Calculated properties

compound & space group & method & remark & mixing enthalpy with respect to P4/nmm BaMgBi2 and P4/nmm CaMgBi2 [meV atom⁻¹] \\
\hline
Ba3CaMg4Bi8 & I4mm & HSE06 & doubtful: it includes the strain energy of another functional's geometry & -13.84 \\
BaCaMg2Bi4 & Imma & optPBE-vdW & - & 15.03 \\